Simulation summary

Within PET-OMAD-S (machine-learned potential), trigonal Ga3P2Sb (P3m1) (under biaxial strain of -2% in the (0001) plane) is found to have an energy relative to the unstrained cell of 8.412 meV/atom and a mean in-plane stress, positive in tension of -3.009 GPa.
cubic BaO3Sn (under biaxial strain of +2.4% in the (110) plane) was studied in PBEsol, where its energy relative to the unstrained cell equals 14.31 meV/atom and its mean in-plane stress, positive in tension equals 6.708 GPa.
trigonal N2ScY (P3m1) (+2% biaxial strain in (0001), no Poisson relaxation) was studied in PBEsol, where its energy relative to the unstrained cell equals 13.98 meV/atom and its mean in-plane stress, positive in tension equals 8.591 GPa.
Ga (Cmce) (-4.5% biaxial strain in the (001) plane, other dimensions held) was studied in PET-OMAD-S (machine-learned potential), where its energy relative to the unstrained cell equals 37.92 meV/atom and its mean in-plane stress, positive in tension equals -7.988 GPa.